We ran PET-OMat-S (machine-learned potential) on Ga₂GeTe [I-42d] (at 4 GPa) and found that its lowest zone-center optical phonon frequency (negative if imaginary) is 42.91 1/cm.